Compound & Space group & Theory & Result \\
\hline
Au1 Cu1 Sn1 & No. 139 & DFT-r2SCAN & width of the hyperbolic frequency range 0.00 eV; mean imaginary dielectric constant ε₂ due to interband transitions at wavelengths of 800 to 2500 nm 52 \\
LiRuSn4 & I4/mcm & DFT-r2SCAN & mean imaginary dielectric constant ε₂ due to interband transitions at wavelengths of 800 to 2500 nm 22 \\
Ce1 Li1 Po2 & No. 166 & r2SCAN+rVV10 & mean atomic volume 32.9 Å³ per atom \\
Ge3 Mo1 Ni12 & No. 123 & DFT-r2SCAN & worst-axis ρ$_{0λ}$ 54.7 ×10⁻¹⁶ Ω m² \\